First-principles data

With r2SCAN meta-GGA, we obtain for Sc_Ga–Be_i in gallium mononitride (GaN) (charge +2, Cs symmetry, local vibrational mode: the 5th highest of 7, in a phonon gap) a fraction of the mode's kinetic energy localized on the defect's Be atom of 0.30, a mode kinetic energy fraction on N at 1.63 Å from the defect's Be of 0.23, a mode kinetic energy fraction on N at 1.67 Å from the defect's Be of 0.13, a mode kinetic energy fraction on N at 1.68 Å from the defect's Be of 0.11, a fraction of the mode's kinetic energy on a nearby Sc atom of 0.07 and a kinetic energy fraction of the mode localized on a Ga neighbor at 2.28 Å from the defect Be of 0.05.

With r2SCAN meta-GGA, we obtain for N_Ge–O_i in germanium (Ge) (at the measured lattice, charge +1, Cs symmetry, local vibrational mode: the 4th highest of 5, shared by the defect's O and N) a fraction of the mode's kinetic energy localized on the defect's N atom of 0.63, a fraction of the mode's kinetic energy localized on the defect's O atom of 0.14, a kinetic energy fraction of the mode localized on a Ge neighbor at 1.81 Å from the defect O of 0.11, a kinetic energy fraction of the mode localized on a Ge neighbor at 1.75 Å from the defect O of 0.06, a kinetic energy fraction of the mode localized on a Ge neighbor at 2.05 Å from the defect N of 0.03 and an angle of the mode eigenvector to a ⟨100⟩ axis at the defect's nitrogen atom of 9 deg.